Simulation summary

[SevenNet-0+D3(BJ) (machine-learned potential)] GeN2Zn (space group R-3m, rhombohedral), neutral Ge_{Zn} center, supercell size: 28 atoms, reference: pure elements: formation energy = 2.38 eV
[LDA] GeN4Si2 (space group Pm, monoclinic), neutral V_{N} center (site 8 of 8), supercell size: 28 atoms, reference: pure elements (remark: doubtful: it includes the strain energy of another functional's geometry): formation energy = 5.11 eV
[LDA] cadmium zinc telluride (CdZn5Te6) (space group P1, triclinic), neutral V_{Te} center (site 1 of 6), supercell size: 24 atoms, reference: pure elements (remark: doubtful: it includes the strain energy of another functional's geometry): formation energy = 3.38 eV
[PBEsol] gallium aluminum phosphide (Ga5AlP6) (space group Pm, monoclinic), neutral V_{Ga} center (site 4 of 5), supercell size: 24 atoms, reference: pure elements: formation energy = 4.17 eV
[PBEsol] ordered Ge1.5Si1.5N4 (space group C2, monoclinic), neutral V_{Ge} center (site 1 of 2), supercell size: 28 atoms, reference: pure elements (remark: doubtful): formation energy = 8.44 eV
[r2SCAN] zinc-blende AlP (space group F-43m, cubic), neutral V_{Al} center, 54-atom simulation cell, P-rich chemical potentials (remark: doubtful: it includes the strain energy of another functional's geometry): formation energy = 4.04 eV
[MACE-MPA-0 (machine-learned potential)] ZrGe2Si3N8 (space group Pm), neutral N vacancy (site 1 of 8), 42-atom cell, from the pure elements: formation energy = 3.03 eV
[PBEsol] C6Si5Sn (space group P3m1, trigonal), neutral V_{Si} center (site 4 of 5), supercell size: 48 atoms, reference: pure elements: formation energy = 7.44 eV
[LAK] ordered InP0.4As0.2Sb0.4 (space group Cm, monoclinic), neutral V_{Sb} center (site 1 of 2), supercell size: 30 atoms, reference: pure elements (remark: doubtful: it includes the strain energy of another functional's geometry): formation energy = 1.39 eV
[PBEsol] Ge2STe (space group Cm), neutral Te vacancy, under -2% of biaxial strain in the (100) plane ({0001} on the underlying hexagonal axes), 36-atom cell, from the pure elements: formation energy = 2.12 eV
[AM05] zinc-blende CdS (space group F-43m), neutral S vacancy, 32-atom cell, S-rich: formation energy = 3.15 eV
[PBE] Al12AsP9Sb2 (space group Cm, monoclinic), neutral P_{Al} center (site 8 of 8), supercell size: 24 atoms, reference: pure elements: formation energy = 2.91 eV
[PBEsol] molybdenum nitride (MoN) (space group P63/mmc, hexagonal), neutral N_{i} center, 32-atom simulation cell, N-rich chemical potentials: formation energy = 3.02 eV
[PBEsol] L12 Rh3Th, neutral Th_{i} center, 32-atom simulation cell, Th-rich chemical potentials (remark: doubtful): formation energy = 0.52 eV
[PBEsol] ordered HfGe0.5Si0.5O4 (space group I-4m2, tetragonal), neutral V_{Hf} center (site 2 of 2), supercell size: 48 atoms, reference: pure elements: formation energy = 18.55 eV
[SevenNet-l3i5 (machine-learned potential)] R8 Si (space group R-3), neutral H interstitial, 32-atom cell, from the pure elements: formation energy = -1.06 eV
[PET-OMat-S (machine-learned potential)] Ga2NP (space group P3m1), neutral P vacancy (site 2 of 3), 36-atom cell, from the pure elements: formation energy = 1.25 eV
[PBEsol] TaTeF2 (space group P4/mmm), neutral Ta vacancy, 32-atom cell, from the pure elements: formation energy = -0.83 eV
[PBE] CGeSi2 (space group R3m, rhombohedral), neutral C_{Ge} center, supercell size: 28 atoms, reference: pure elements: formation energy = -0.84 eV
[PBEsol] AlAs2Ga2Sb (space group P1, triclinic), neutral V_{Ga} center (site 2 of 4), supercell size: 24 atoms, reference: pure elements (remark: doubtful: it includes the strain energy of another functional's geometry): formation energy = 2.59 eV
[PBEsol] In3AsSb2 (space group Cm), neutral As-on-Sb antisite, under +2.25% of biaxial strain in the (001) plane, 30-atom cell, from the pure elements: formation energy = -0.11 eV
[LDA] WMoSe2Te2 (space group P-6m2), neutral Se vacancy, 24-atom cell, from the pure elements (remark: doubtful: it includes the strain energy of another functional's geometry): formation energy = 3.86 eV
[LDA] Ga2PSb (space group R3m), neutral Sb interstitial, 28-atom cell, from the pure elements (remark: doubtful: it includes the strain energy of another functional's geometry): formation energy = 2.22 eV
[BLYP] double perovskite Ba2MgWO6 (space group Fm-3m), neutral H interstitial, 30-atom cell, from the pure elements (remark: doubtful: it includes the strain energy of another functional's geometry): formation energy = 1.86 eV
[PET-MAD-S 1.6 (machine-learned potential)] MgCu2-type Al2Ca, neutral C_{i} center, 24-atom simulation cell, Al-rich chemical potentials: formation energy = 1.54 eV
[PBEsol] wurtzite AsGa, neutral H_{i} center, 36-atom simulation cell, As-rich chemical potentials: formation energy = 1.67 eV
[PBEsol] defect chalcopyrite Ga2S4Zn, neutral V_{Ga} center (site 2 of 2), supercell size: 35 atoms, reference: pure elements: formation energy = 5.47 eV
[PBE] manganese vanadium oxide (MnVO4) (space group Pmn21, orthorhombic), neutral v_{Mn} center, supercell size: 24 atoms, reference: pure elements: formation energy = 3.82 eV
[PBE+D3(BJ)] AgBr4Sb (space group P2/m, monoclinic), neutral Ag_{i} center, supercell size: 24 atoms, reference: pure elements: formation energy = 1.38 eV
[PBE] ordered In0.5Al0.5N (space group P3m1, trigonal), neutral V_{Al} center, supercell size: 36 atoms, reference: pure elements: formation energy = 8.15 eV
[PBEsol] ordered Cd0.5Mg0.5Te (space group P3m1, trigonal), neutral V_{Cd} center, supercell size: 36 atoms, reference: pure elements: formation energy = 2.83 eV
[PBE] Ta-Nb-Ru compound TaNb2Ru9 (space group P4/mmm, tetragonal), neutral Ta_{Nb} center, supercell size: 24 atoms, reference: pure elements: formation energy = -0.18 eV